Relaxed structures from a DFT study of an O vacancy near the interface of Al2O3 on As-terminated In0.5Ga0.5As(001)

They can include metastable forms and reference structures, such as a clean host or a free molecule. Learned potentials proposed many of the starting structures, and made any amorphous part.

A periodic cell (Al116As112Ga48H8In48O161, charge +1, net moment 1 μB), relaxed in HSE06:
493
Lattice="11.849 11.7451 0 -11.849 11.7451 0 -0.5169 -0.4714 31.2563" pbc="T T T"
As 4.159 4.729 0.2
As -10.915 12.481 0.217
As 0.919 12.465 0.243
As -3.906 13.81 0.24
As 4.162 16.485 0.227
As -3.725 7.736 0.272
As 7.956 13.799 0.251
As -3.723 19.489 0.279
As -1.193 4.844 0.387
H 5.258 5.766 0.377
As -1.192 16.601 0.418
H 5.265 17.517 0.407
As 0.673 6.509 0.477
As 0.676 18.263 0.517
As -8.386 9.359 0.632
As 3.464 9.364 0.644
As -2.243 9.69 0.642
As 9.608 9.697 0.647
In -0.04 2.763 1.546
In -6.053 8.73 1.538
In 5.796 8.731 1.542
Ga -9.181 11.49 1.602
Ga 2.666 11.489 1.618
In -0.04 14.509 1.558
Ga -3.317 11.75 1.749
In -6.117 14.705 1.666
In 5.738 14.697 1.678
Ga 8.535 11.749 1.76
Ga 2.631 5.734 1.89
Ga -2.834 5.936 1.866
In -0.14 8.618 1.869
Ga 2.634 17.483 1.918
Ga -2.839 17.689 1.885
In -0.146 20.374 1.889
As -7.722 13.079 3.006
As 4.126 13.078 3.015
As -4.457 4.416 3.115
As -1.758 13.148 3.105
As 10.098 13.148 3.106
As -4.464 16.163 3.115
As 4.193 7.21 3.17
As -4.6 10.18 3.2
As 7.247 10.181 3.205
As 4.197 18.963 3.182
As 1.422 4.126 3.277
As 1.399 10.139 3.3
As 1.423 15.868 3.293
As 1.405 21.896 3.3
As -1.694 7.301 3.504
As -1.7 19.055 3.52
In -6.185 11.681 4.629
In 5.664 11.681 4.636
Ga -3.151 14.587 4.586
Ga 8.703 14.585 4.587
In 5.72 5.739 4.679
Ga 2.811 8.65 4.678
In -0.254 11.632 4.655
In 11.598 11.637 4.659
Ga -8.993 14.489 4.673
Ga 2.858 14.486 4.686
In 5.726 17.483 4.683
Ga 2.812 20.403 4.683
In -0.117 5.655 4.758
Ga -3.19 8.765 4.761
Ga 8.652 8.772 4.772
In -0.12 17.404 4.763
As -7.711 10.18 6.14
As 4.135 10.175 6.138
As 1.425 13.045 6.123
As -10.424 13.055 6.119
As -4.525 13.115 6.078
As 7.327 13.114 6.081
As 4.179 4.232 6.155
As -1.808 4.252 6.157
As -4.554 7.237 6.158
As 1.457 7.189 6.165
As 7.285 7.24 6.158
As -1.801 10.204 6.196
As 10.047 10.209 6.199
As -1.814 15.999 6.158
As 4.184 15.975 6.162
As 1.455 18.94 6.168
In -0.163 2.796 7.59
Ga 2.803 5.719 7.609
Ga -3.162 5.769 7.606
In -6.12 8.721 7.629
In -0.174 8.675 7.596
In 5.723 8.722 7.634
Ga -9.083 11.613 7.625
Ga 2.77 11.604 7.631
Ga -3.172 11.675 7.606
Ga 8.678 11.677 7.613
In -6.079 14.541 7.63
In -0.163 14.54 7.582
In 5.777 14.537 7.637
Ga -3.171 17.52 7.604
Ga 2.804 17.467 7.608
In -0.179 20.425 7.599
As -4.512 4.304 9.096
As 1.415 4.281 9.07
As -1.789 7.231 9.08
As 4.142 7.205 9.071
As -10.444 10.148 9.089
As 1.411 10.135 9.098
As -4.512 10.195 9.083
As 7.334 10.193 9.088
As -7.702 13.087 9.089
As -1.778 13.107 9.065
As 4.157 13.075 9.098
As 10.074 13.103 9.071
As 1.41 16.025 9.066
As -4.523 16.056 9.09
As -1.802 18.983 9.078
As 4.146 18.951 9.066
In -0.189 -0.114 10.545
Ga -3.117 2.84 10.527
Ga 2.784 2.828 10.542
In -0.21 5.729 10.529
Ga 2.774 8.639 10.548
In -0.193 11.627 10.529
Ga -3.127 14.591 10.514
Ga 2.791 14.575 10.53
In -0.223 17.477 10.519
Ga 2.775 20.4 10.528
In -6.134 5.758 10.563
In 5.706 5.756 10.57
Ga -3.144 8.727 10.552
Ga 8.698 8.731 10.565
In -6.099 11.64 10.57
In 5.761 11.632 10.593
As 1.386 1.399 11.993
As -1.748 4.235 12.037
As -4.537 7.248 11.997
As 1.371 7.185 12.013
As -7.666 10.094 11.973
As 4.188 10.079 11.997
As -1.76 10.19 12.042
As 10.082 10.191 12.05
As 1.386 13.141 11.978
As -4.502 13.177 11.995
As 7.368 13.161 12.02
As -1.777 15.998 12.034
As -4.545 18.987 12.011
As 1.356 18.953 11.975
As 4.133 4.273 12.065
As 4.138 16.016 12.056
Ga -9.049 11.617 13.31
Ga 2.794 11.621 13.299
Ga -3.17 5.734 13.382
Ga -3.117 11.747 13.443
Ga -3.192 17.482 13.422
Ga 2.688 17.487 13.441
Ga 2.673 5.686 13.5
In -0.184 8.671 13.501
Ga 8.768 11.752 13.492
In -0.165 14.57 13.549
In 5.809 14.61 13.546
In -0.182 20.424 13.501
In -0.16 2.81 13.597
In -6.087 8.692 13.552
In 5.755 8.661 13.586
In -6.052 14.607 13.552
As 1.469 10.248 14.831
As -10.424 10.273 14.816
As -7.695 13.019 14.801
As 4.157 12.997 14.803
As 4.025 7.141 14.942
As -1.866 7.161 14.869
As -4.439 10.297 14.881
As 7.413 10.278 14.89
As -1.869 18.916 14.881
As 4.011 18.947 14.891
As -4.51 4.447 15.023
As -1.713 1.367 15.148
As 1.392 4.256 15.149
As -1.762 13.146 15.069
As 1.356 16.086 15.062
As -4.534 16.18 15.069
Ga -3.078 8.789 16.293
Ga 2.863 8.841 16.312
Ga 8.799 8.811 16.323
Ga -8.989 8.911 16.283
Ga 2.873 14.511 16.253
In -0.251 11.457 16.433
In -6.204 11.577 16.375
In 5.671 11.559 16.381
Ga -9.057 14.284 16.426
Ga -3.142 2.966 16.462
In -6.291 5.822 16.471
In -0.326 5.79 16.479
Ga -3.144 14.707 16.494
In -0.326 17.576 16.51
In 5.512 5.732 16.585
In -11.928 11.541 16.606
As -5.253 8.017 17.51
As 0.738 7.989 17.497
As 6.578 7.992 17.528
As 0.756 19.768 17.505
As 1.731 12.747 17.632
As 4.648 15.384 17.645
H -3.38 12.088 17.744
H 8.424 12.124 17.751
As -9.718 12.329 17.786
As -4.495 13.117 17.786
As 7.312 13.157 17.759
As -7.265 15.264 17.771
As -1.203 9.481 17.901
As -7.147 9.629 17.862
As 4.708 9.608 17.888
As -1.195 21.248 17.931
As -1.855 4.516 18.249
As -1.8 16.235 18.28
H 1.043 7.719 18.955
H 1.073 19.468 18.955
Al 3.008 3.938 19.446
Al 3.124 15.68 19.402
O 9.534 11.509 19.749
O 1.405 4.642 19.756
O -4.955 5.915 19.817
O -2.204 11.492 19.767
O 1.493 16.312 19.796
O -4.958 17.644 19.833
Al -0.174 3.733 19.869
Al 6.905 7.844 19.928
Al -4.913 7.853 19.906
Al -0.09 15.434 19.896
O -0.036 1.944 19.953
Al -3.205 5.714 19.977
O 0.088 13.643 20.003
Al -3.2 17.459 19.984
Al 1.669 12.685 20.079
Al -10.302 12.793 20.076
O -4.882 9.624 20.19
O 6.89 9.61 20.22
Al -4.343 13.488 20.221
Al 7.402 13.503 20.197
O -7.291 12.101 20.303
O 4.369 12.095 20.323
O -3.055 7.488 20.39
O -3.08 19.237 20.401
Al -1.494 1.051 20.49
O -2.764 2.333 20.518
Al -3.49 10.67 20.53
Al 8.262 10.682 20.532
Al -1.394 12.77 20.534
O -2.659 14.062 20.538
O 3.855 16.944 20.529
O 3.824 5.149 20.565
Al -6.194 10.827 20.629
Al 5.532 10.824 20.592
Al -7.329 13.71 20.75
Al 4.349 13.753 20.691
O -9.099 14.228 20.664
O -5.725 14.535 20.708
O 6.014 14.515 20.705
Al 5.48 5.735 20.877
Al -6.352 5.763 20.87
O 7.027 11.917 20.909
Al 2.129 5.819 21.049
O -4.691 11.91 20.963
Al 2.178 17.565 21.038
O -6.369 7.527 21.093
O 5.44 7.498 21.095
O 1.166 11.497 21.22
O -10.731 11.617 21.273
O 2.625 7.497 21.418
O 2.655 19.26 21.397
O -0.714 3.833 21.597
O -3.115 4.957 21.604
O 0.385 6.355 21.602
O -0.65 15.577 21.615
O -3.072 16.699 21.608
O 0.424 18.113 21.568
Al -2.012 8.225 21.675
Al -2.025 20.009 21.66
O -0.317 20.623 21.838
O -0.313 8.842 21.862
O -2.702 9.861 21.889
O 9.11 9.889 21.873
Al -2.55 3.312 22.014
Al -7.692 8.322 22.005
Al 4.129 8.301 22.021
O -7.1 10.04 22.011
O 4.689 10.032 22.015
Al -2.482 15.063 22.025
O -1.371 0.746 22.268
O -1.281 12.478 22.303
O -5.625 5.111 22.396
Al 1.076 7.804 22.415
Al 0.638 10.346 22.375
Al 6.103 15.049 22.444
O -5.585 16.864 22.398
Al 1.093 19.593 22.354
Al 0.635 22.141 22.36
O 1.988 4.739 22.497
O -7.416 14.397 22.488
O 4.297 14.423 22.465
Al -5.651 15.065 22.457
O 2.022 16.546 22.541
Al 0.188 4.956 22.631
O -4.032 14.285 22.636
O 7.741 14.295 22.63
Al 0.21 16.744 22.637
Al 2.72 3.174 22.71
Al -3.947 5.876 22.925
Al -3.91 17.634 22.921
O -2.599 7.151 22.99
O -9.921 9.398 23.007
Al 2.737 15.051 22.991
O -2.573 18.916 22.982
O 1.913 9.351 23.058
Al 9.723 10.864 23.212
Al -0.448 1.855 23.313
O 1.237 2.419 23.287
Al -2.118 10.804 23.258
Al -0.412 13.609 23.356
O 1.262 14.207 23.381
Al -7.052 10.976 23.577
Al 4.766 10.964 23.585
O -1.788 2.98 23.666
O -7.748 7.723 23.712
O 4.105 7.702 23.724
O -5.947 12.485 23.747
O 5.865 12.491 23.748
O -1.733 14.747 23.689
O -0.442 10.68 23.833
O -0.45 22.486 23.808
O -3.373 11.757 24.017
O 8.446 11.767 24
Al -4.367 13.221 24.014
Al 7.449 13.225 24.006
O 1.242 7.229 24.104
O -8.304 12.259 24.104
O 1.233 19.049 24.06
O -4.778 7.036 24.235
O 3.525 12.247 24.161
O -4.756 18.785 24.235
O -0.419 5.133 24.311
O -5.71 14.886 24.305
O 6.057 14.891 24.299
O -0.388 16.918 24.326
O -3.564 4.833 24.385
O -5.727 10.001 24.375
O 6.116 10.005 24.365
Al -7.204 13.683 24.423
O -3.518 16.596 24.385
Al -9.275 8.576 24.54
O -2.821 9.425 24.529
O 9.041 9.44 24.51
Al 4.635 13.647 24.504
O 3.23 3.29 24.593
Al -3.065 7.7 24.625
Al 2.575 8.523 24.575
Al -3.042 19.462 24.62
O 3.251 15.043 24.723
Al -6.469 7.182 24.788
Al 5.397 7.166 24.786
O -8.092 9.97 24.84
Al -1.914 4.275 24.888
O 3.753 9.944 24.857
Al 7.699 10.441 24.945
Al -1.877 16.038 24.914
O -0.031 1.414 24.994
Al -4.152 10.447 24.965
O -0.025 13.098 25.014
Al -5.202 4.612 25.102
Al -5.156 16.369 25.097
Al 1.53 2.4 25.181
O 5.124 5.46 25.253
Al 0.834 5.992 25.34
Al 1.498 14.081 25.294
O 5.095 17.227 25.286
Al 0.802 17.883 25.317
Al -0.139 11.416 25.409
Al -11.978 11.474 25.384
Al 3.018 11.413 25.703
Al -8.832 11.453 25.655
Al 3.613 4.597 25.796
O -3.948 13.399 25.807
O 7.882 13.41 25.799
O 2.508 5.896 25.947
O -10.497 10.743 25.919
Al 3.603 16.375 25.888
O -2.283 6.962 25.951
Al -6.545 9.842 25.993
Al 5.317 9.825 25.989
O 1.349 10.722 25.96
O 2.44 17.625 25.953
O -2.266 18.723 25.95
O 1.002 3.726 26.199
O -6.907 13.719 26.247
O -6.535 8.085 26.316
O 5.33 8.069 26.317
O 2.22 8.419 26.327
O 2.467 13.011 26.332
O -9.395 13.055 26.257
O 4.945 13.69 26.304
O 0.961 15.368 26.303
O 2.213 20.17 26.293
O -1.996 3.443 26.439
O -1.531 11.768 26.491
O 10.323 11.792 26.469
O -1.988 15.186 26.455
Al -2.335 1.662 26.595
O -4.756 10.248 26.597
O 7.112 10.228 26.583
Al -2.327 13.397 26.611
O -5.023 15.835 26.746
Al -5.293 14.074 26.753
Al 6.558 14.063 26.784
O 6.796 15.825 26.751
O 0.304 6.663 26.908
O -7.446 11.112 26.867
O 4.424 11.081 26.884
O 0.287 18.466 26.91
Al -1.247 7.518 27.224
O -0.707 9.224 27.261
Al -1.278 19.298 27.258
O -0.706 20.994 27.263
Al 1.133 21.296 27.323
O 3.509 3.844 27.439
Al 1.132 9.531 27.357
Al 2.155 6.965 27.474
Al -8.351 13.773 27.518
O 3.508 15.584 27.499
Al 2.13 18.728 27.476
Al 3.496 13.761 27.584
Al 1.118 3.66 27.95
Al -6.65 7.605 28.049
Al -1.233 10.795 27.996
Al 10.633 10.826 27.976
Al 1.099 15.379 28.029
Al 5.21 7.603 28.055
Al 7.703 9.999 28.244
O 3.822 18.256 28.24
Al -2.156 3.698 28.298
O 3.841 6.514 28.256
Al -4.178 10.01 28.262
Al -2.16 15.438 28.31
Al -5.089 16.583 28.344
O -2.473 1.923 28.363
Al -5.099 4.83 28.352
O -5.275 6.563 28.43
O 6.595 6.573 28.437
O 8.424 8.446 28.366
O -3.48 8.457 28.388
O -11.378 11.126 28.358
O 0.452 11.094 28.396
O -2.477 13.664 28.376
O -4.953 13.757 28.417
O 6.906 13.753 28.442
O 1.847 2.125 28.587
Al -7.105 11.219 28.633
Al 4.758 11.19 28.649
O 1.783 20.197 28.64
O -0.489 4.097 28.65
O -3.389 4.902 28.746
O 1.693 5.275 28.695
O 1.777 8.42 28.665
O -2.813 11.101 28.714
O 9.055 11.104 28.702
O 1.857 13.852 28.658
O -0.506 15.828 28.715
O 1.67 17.022 28.729
O -1.515 6.747 28.818
O -7.149 9.15 28.771
O 4.708 9.14 28.789
O -3.386 16.644 28.763
O -1.509 18.487 28.842
O -7.401 13.08 28.885
O 4.464 13.054 28.928
Al 3.62 4.876 28.967
O 6.559 11.147 29.003
O -5.315 11.17 29.009
Al 3.606 16.634 29.007
Al -3.416 6.85 29.092
Al -3.407 18.593 29.109
O -8.87 11.039 29.177
O 2.974 11.016 29.174
Al -3.86 12.54 29.201
Al 8 12.528 29.208
O -6.425 15.83 29.202
O 5.431 15.822 29.233
Al -0.086 5.724 29.322
Al -10.296 12.202 29.334
Al 1.546 12.171 29.365
Al -0.1 17.459 29.375
Al -8.789 9.279 29.576
Al 3.06 9.257 29.585
Al -6.183 14.089 29.686
Al 5.677 14.082 29.713
H -2.361 9.434 30.465
H -2.358 21.188 30.471

A periodic cell (Al116As112Ga48H8In48O161), relaxed in HSE06:
493
Lattice="11.849 11.7451 0 -11.849 11.7451 0 -0.5169 -0.4714 31.2563" pbc="T T T"
As 4.154 4.728 0.199
As -10.916 12.48 0.221
As 0.921 12.467 0.239
As -3.908 13.809 0.237
As 7.951 13.804 0.244
As 4.159 16.483 0.221
As -3.726 7.736 0.273
As -3.725 19.487 0.278
As -1.195 4.843 0.391
H 5.254 5.764 0.378
As -1.195 16.597 0.414
H 5.261 17.515 0.403
As 0.671 6.508 0.482
As 0.672 18.26 0.512
As -8.387 9.356 0.632
As 3.462 9.36 0.641
As -2.243 9.69 0.643
As 9.606 9.695 0.647
In -6.056 8.728 1.542
In 5.793 8.729 1.546
In -0.043 2.762 1.551
Ga -9.184 11.486 1.605
Ga 2.663 11.486 1.617
In -0.042 14.507 1.559
In -6.119 14.703 1.665
In 5.736 14.697 1.675
Ga -3.318 11.749 1.75
Ga 8.532 11.75 1.757
Ga 2.63 5.73 1.893
Ga -2.837 5.935 1.87
In -0.142 8.616 1.875
Ga 2.632 17.48 1.914
Ga -2.841 17.685 1.882
In -0.148 20.369 1.889
As -7.722 13.074 3.005
As 4.126 13.074 3.013
As -4.46 4.414 3.116
As -1.758 13.144 3.106
As 10.094 13.145 3.107
As -4.465 16.159 3.114
As 4.192 7.207 3.173
As -4.601 10.178 3.201
As 7.247 10.179 3.205
As 4.196 18.958 3.183
As 1.422 4.122 3.281
As 1.399 10.138 3.301
As 1.423 15.866 3.292
As 1.402 21.891 3.299
As -1.696 7.298 3.508
As -1.701 19.049 3.519
In -6.186 11.679 4.632
In 5.663 11.678 4.638
Ga -3.152 14.583 4.588
Ga 8.7 14.582 4.59
In 5.721 5.735 4.682
Ga 2.811 8.647 4.682
In -0.254 11.629 4.66
In 11.596 11.631 4.661
Ga -8.992 14.482 4.676
Ga 2.858 14.482 4.687
In 5.724 17.479 4.686
Ga 2.81 20.399 4.685
In -0.118 5.652 4.763
Ga -3.192 8.762 4.766
Ga 8.653 8.766 4.773
In -0.121 17.4 4.767
As -7.712 10.176 6.14
As 4.136 10.171 6.14
As -10.421 13.045 6.12
As 1.426 13.042 6.125
As -4.525 13.112 6.079
As 7.326 13.111 6.083
As -1.81 4.247 6.158
As 4.182 4.224 6.155
As -4.556 7.234 6.161
As 1.458 7.186 6.168
As 7.287 7.234 6.16
As -1.8 10.199 6.198
As 10.048 10.202 6.2
As -1.813 15.993 6.158
As 4.184 15.97 6.163
As 1.455 18.936 6.169
In -0.162 2.787 7.589
Ga 2.806 5.711 7.609
Ga -3.163 5.765 7.612
In -6.123 8.719 7.633
In -0.174 8.671 7.604
In 5.725 8.716 7.637
Ga -9.08 11.604 7.634
Ga 2.771 11.599 7.637
Ga -3.171 11.672 7.61
Ga 8.679 11.67 7.615
In -6.076 14.536 7.638
In -0.163 14.535 7.589
In 5.775 14.532 7.644
Ga -3.168 17.512 7.61
Ga 2.802 17.462 7.613
In -0.178 20.419 7.607
As -4.514 4.3 9.099
As 1.417 4.27 9.064
As -1.79 7.226 9.083
As 4.146 7.195 9.067
As -10.442 10.138 9.098
As 1.412 10.13 9.101
As -4.513 10.192 9.083
As 7.337 10.187 9.087
As -7.695 13.078 9.096
As -1.775 13.099 9.067
As 4.157 13.07 9.102
As 10.076 13.097 9.069
As -4.518 16.047 9.097
As 1.411 16.02 9.068
As 4.144 18.947 9.067
As -1.798 18.973 9.083
In -0.19 -0.12 10.549
Ga -3.116 2.832 10.53
Ga 2.786 2.82 10.545
In -0.208 5.716 10.528
Ga 2.779 8.628 10.549
In -0.187 11.625 10.54
Ga -3.119 14.583 10.527
Ga 2.788 14.568 10.54
In -0.219 17.467 10.533
Ga 2.774 20.385 10.544
In -6.137 5.756 10.569
In 5.71 5.751 10.575
Ga -3.146 8.726 10.557
Ga 8.7 8.723 10.568
In -6.087 11.637 10.587
In 5.764 11.625 10.597
As 1.383 1.396 11.995
As -1.749 4.23 12.038
As -4.534 7.242 12
As 1.374 7.167 12
As -7.664 10.09 11.977
As 4.195 10.066 11.989
As -1.762 10.185 12.041
As 1.388 13.137 11.985
As -4.479 13.163 12.015
As 7.371 13.157 12.018
As -1.764 15.981 12.046
As 1.362 18.931 11.995
As -4.541 18.98 12.013
As 4.138 4.263 12.064
As 10.084 10.183 12.05
As 4.136 16.016 12.056
Ga -9.051 11.612 13.313
Ga 2.805 11.606 13.3
Ga -3.171 5.726 13.395
Ga -3.185 17.471 13.42
Ga 2.681 5.683 13.5
In -0.182 8.659 13.486
Ga -3.08 11.747 13.483
Ga 8.762 11.739 13.496
In 5.804 14.605 13.544
Ga 2.681 17.45 13.481
In -0.18 20.415 13.505
In -0.165 2.805 13.604
In -6.082 8.687 13.557
In 5.758 8.656 13.592
In -6.044 14.599 13.554
In -0.154 14.559 13.586
As 1.44 10.24 14.792
As -10.425 10.27 14.819
As -7.698 13.017 14.799
As 4.153 13.013 14.781
As 4.023 7.138 14.941
As -1.866 7.163 14.866
As -4.435 10.292 14.885
As 7.409 10.277 14.899
As -1.865 18.904 14.881
As 4.011 18.946 14.889
As -4.52 4.444 15.024
As -1.721 1.361 15.15
As 1.389 4.257 15.147
As -1.704 13.112 15.13
As 1.39 16.021 15.122
As -4.525 16.169 15.066
Ga -3.058 8.803 16.304
Ga 8.792 8.794 16.32
Ga -8.993 8.901 16.287
Ga 2.857 8.878 16.285
In -6.207 11.569 16.37
In 5.632 11.569 16.367
Ga -9.061 14.287 16.424
Ga 2.837 14.356 16.389
Ga -3.161 2.957 16.466
In -6.321 5.803 16.481
In -0.322 5.806 16.482
Ga -3.119 14.697 16.482
In -0.31 17.549 16.491
In 5.524 5.733 16.576
In -11.935 11.534 16.608
In -0.075 11.52 16.555
As -5.254 8.005 17.506
As 0.746 8.005 17.489
As 6.578 7.99 17.519
As 0.755 19.75 17.494
H -3.396 12.084 17.734
As 2.169 12.317 17.687
As 4.636 15.382 17.654
H 8.411 12.11 17.75
As -9.723 12.332 17.784
As -4.504 13.12 17.764
As 7.298 13.145 17.765
As -7.267 15.265 17.767
As -1.19 9.5 17.899
As -7.142 9.622 17.865
As 4.693 9.618 17.863
As -1.193 21.23 17.921
As -1.854 4.519 18.247
As -1.806 16.246 18.276
H 1.063 7.717 18.942
H 1.078 19.454 18.944
Al 3.009 3.944 19.442
Al 3.135 15.645 19.445
O 9.578 11.501 19.738
O 1.408 4.65 19.756
O -4.955 5.913 19.823
O -2.245 11.499 19.76
O 1.491 16.301 19.804
O -4.955 17.643 19.833
Al -0.172 3.741 19.865
Al -4.922 7.849 19.903
Al 6.911 7.848 19.915
Al -0.097 15.435 19.882
O -0.027 1.952 19.958
Al -3.204 5.717 19.976
Al 1.509 12.606 19.952
O 0.016 13.643 19.956
Al -3.198 17.46 19.98
Al -10.298 12.795 20.077
O -4.902 9.618 20.192
O 6.914 9.618 20.21
Al -4.371 13.485 20.193
Al 7.408 13.504 20.202
O -7.323 12.102 20.308
O -3.064 7.492 20.394
O 4.465 12.11 20.372
O -3.076 19.236 20.401
Al -1.483 1.056 20.489
O -2.755 2.334 20.52
Al -3.519 10.67 20.527
Al 8.302 10.678 20.516
Al -1.445 12.78 20.527
O -2.701 14.073 20.534
O 3.854 16.964 20.536
O 3.826 5.155 20.565
Al -6.224 10.821 20.609
Al 5.59 10.838 20.632
Al 4.36 13.766 20.689
O -9.104 14.238 20.67
O -5.738 14.536 20.709
O 6.039 14.53 20.72
Al -7.34 13.712 20.752
Al 5.483 5.739 20.873
Al -6.352 5.76 20.874
O -4.724 11.912 20.948
O 7.095 11.916 20.94
Al 2.133 5.825 21.048
Al 2.175 17.564 21.03
O -6.37 7.524 21.1
O 5.448 7.502 21.09
O 1.074 11.507 21.208
O -10.73 11.621 21.277
O 2.63 7.504 21.417
O 2.645 19.263 21.397
O -0.709 3.84 21.596
O -3.108 4.96 21.605
O 0.392 6.359 21.601
O -0.653 15.559 21.612
O -3.073 16.703 21.609
O 0.415 18.108 21.571
Al -2.026 8.236 21.674
Al -2.02 20.003 21.661
O -0.314 20.62 21.837
O -0.326 8.839 21.866
O -2.715 9.873 21.887
O 9.124 9.885 21.873
Al -2.541 3.316 22.014
Al -7.698 8.318 22.003
Al 4.139 8.305 22.015
O -7.115 10.04 22.008
O 4.714 10.026 22.025
Al -2.497 15.062 22.025
O -1.369 0.746 22.27
O -1.328 12.497 22.303
O -5.617 5.117 22.407
Al 1.076 7.814 22.404
Al 0.613 10.346 22.371
O -5.59 16.866 22.399
Al 1.09 19.588 22.357
Al 0.634 22.138 22.357
O 1.994 4.747 22.5
O -7.421 14.396 22.494
O 4.328 14.411 22.504
Al -5.658 15.066 22.459
Al 6.122 15.053 22.451
O 2.024 16.552 22.543
Al 0.194 4.959 22.63
O 7.76 14.302 22.646
Al 0.212 16.731 22.63
Al 2.717 3.177 22.707
O -4.042 14.293 22.652
Al -3.942 5.878 22.923
Al -3.914 17.635 22.919
O -2.605 7.16 22.991
O -9.925 9.397 23.011
O 1.905 9.369 23.047
Al 2.743 15.045 22.956
O -2.579 18.917 22.985
Al -2.129 10.837 23.241
Al 9.724 10.868 23.209
Al -0.443 1.853 23.312
O 1.237 2.425 23.289
Al -0.417 13.622 23.335
O 1.26 14.213 23.359
Al -7.06 10.977 23.573
Al 4.772 10.971 23.584
O -1.771 2.987 23.668
O -7.753 7.724 23.713
O 4.1 7.71 23.721
O -1.739 14.755 23.689
O -0.458 10.694 23.825
O -5.956 12.487 23.756
O 5.876 12.489 23.759
O -0.452 22.479 23.808
O -3.388 11.762 24.022
O 8.455 11.768 24.011
Al -4.379 13.227 24.021
Al 7.458 13.226 24.011
O 1.239 7.253 24.097
O -8.312 12.26 24.106
O 1.231 19.051 24.066
O -4.78 7.029 24.249
O 3.528 12.251 24.153
O -4.763 18.784 24.238
O -0.412 5.145 24.313
O -5.722 14.892 24.311
O 6.077 14.896 24.311
O -0.39 16.918 24.32
O -3.55 4.841 24.387
O -5.734 9.999 24.37
O 6.116 10.005 24.37
Al -7.213 13.685 24.426
O -3.525 16.601 24.387
Al -9.279 8.576 24.541
O -2.826 9.428 24.528
O 9.037 9.437 24.516
Al 4.637 13.661 24.475
O 3.224 3.289 24.598
Al -3.067 7.705 24.628
Al 2.572 8.542 24.565
Al -3.049 19.461 24.622
O 3.236 15.048 24.71
Al -6.474 7.183 24.788
Al 5.389 7.173 24.785
O -8.097 9.971 24.842
Al -1.905 4.278 24.889
O 3.752 9.952 24.855
Al 7.699 10.442 24.949
Al -1.882 16.044 24.909
O -0.027 1.406 24.989
Al -4.159 10.444 24.959
O -0.022 13.11 24.995
Al -5.194 4.629 25.097
Al -5.166 16.378 25.095
Al 1.53 2.395 25.184
O 5.111 5.467 25.254
Al 0.825 6.029 25.331
Al 1.503 14.096 25.272
O 5.092 17.227 25.284
Al 0.803 17.874 25.314
Al -0.14 11.432 25.396
Al -11.981 11.468 25.382
Al 3.016 11.424 25.693
Al -8.836 11.452 25.658
Al 3.601 4.599 25.796
O -3.953 13.408 25.811
O 7.886 13.412 25.804
O 2.491 5.894 25.946
O -10.501 10.741 25.924
O 1.345 10.727 25.948
Al 3.6 16.374 25.875
O -2.283 6.97 25.955
Al -6.549 9.843 25.989
Al 5.313 9.831 25.989
O 2.443 17.629 25.954
O -2.271 18.722 25.953
O 0.995 3.704 26.212
O -6.54 8.087 26.317
O 5.324 8.075 26.318
O 2.218 8.424 26.32
O 2.458 13.018 26.322
O -9.396 13.051 26.264
O -6.913 13.72 26.252
O 4.938 13.701 26.29
O 0.959 15.377 26.292
O 2.213 20.172 26.297
O -1.993 3.446 26.441
O -1.526 11.784 26.487
O 10.326 11.795 26.474
O -1.991 15.195 26.454
Al -2.334 1.664 26.597
O -4.761 10.247 26.593
O 7.107 10.234 26.587
Al -2.33 13.407 26.608
O -5.031 15.845 26.745
O 6.8 15.838 26.748
Al -5.299 14.083 26.752
Al 6.552 14.075 26.768
O 0.299 6.679 26.907
O -7.448 11.11 26.869
O 4.417 11.089 26.883
O 0.287 18.463 26.907
Al -1.254 7.53 27.23
O -0.709 9.234 27.263
Al 1.13 9.538 27.348
Al -1.276 19.297 27.254
O -0.709 20.994 27.264
Al 1.131 21.296 27.326
O 3.506 3.847 27.441
Al 2.15 6.971 27.471
Al -8.354 13.775 27.521
O 3.504 15.589 27.492
Al 2.13 18.728 27.474
Al 3.495 13.766 27.568
Al 1.112 3.657 27.956
Al -6.652 7.609 28.049
Al -1.23 10.808 27.989
Al 10.631 10.826 27.978
Al 1.098 15.383 28.018
Al 5.205 7.607 28.053
Al 7.698 10.005 28.247
O 3.822 18.26 28.243
Al -2.159 3.703 28.297
Al -5.099 4.837 28.349
O 3.835 6.518 28.253
Al -4.176 10.013 28.255
Al -2.162 15.445 28.307
Al -5.094 16.588 28.343
O -2.475 1.928 28.365
O -5.274 6.57 28.431
O 6.59 6.577 28.436
O -3.474 8.461 28.388
O 8.416 8.452 28.372
O -11.381 11.124 28.365
O 0.456 11.103 28.39
O -2.479 13.671 28.374
O -4.956 13.765 28.416
O 6.901 13.76 28.429
O 1.847 2.126 28.596
Al -7.105 11.22 28.632
Al 4.755 11.2 28.646
O 1.781 20.197 28.643
O -0.493 4.099 28.658
O -3.39 4.906 28.748
O 1.687 5.278 28.695
O 1.777 8.43 28.659
O -2.812 11.108 28.706
O 9.051 11.109 28.703
O 1.855 13.858 28.651
O -0.506 15.833 28.708
O 1.669 17.026 28.724
O -1.515 6.751 28.822
O 4.706 9.145 28.788
O -7.149 9.152 28.775
O -3.39 16.65 28.762
O -1.511 18.491 28.839
O -7.402 13.081 28.887
O 4.46 13.063 28.918
Al 3.615 4.88 28.965
O -5.313 11.173 29.004
O 6.554 11.156 29.003
Al 3.605 16.636 29
Al -3.416 6.854 29.094
Al -3.41 18.597 29.107
O -8.871 11.04 29.181
O 2.976 11.024 29.179
Al -3.862 12.545 29.196
Al 7.996 12.537 29.199
O -6.427 15.835 29.203
O 5.429 15.829 29.227
Al -0.088 5.725 29.328
Al -10.297 12.202 29.338
Al 1.547 12.179 29.36
Al -0.099 17.463 29.368
Al -8.79 9.279 29.577
Al 3.059 9.264 29.583
Al -6.185 14.094 29.685
Al 5.675 14.088 29.702
H -2.36 9.433 30.466
H -2.356 21.185 30.471
